DFT results

## MgTiRhAl (space group F-43m)
GGA-PBEsol results
elastic tensor component C44: 103.8 GPa
Poisson's ratio (Voigt–Reuss–Hill average): 0.300
longitudinal sound velocity vl (polycrystalline): 6.334 km/s
polycrystalline transverse sound velocity: 3.385 km/s
Debye temperature (elastic): 457.1 K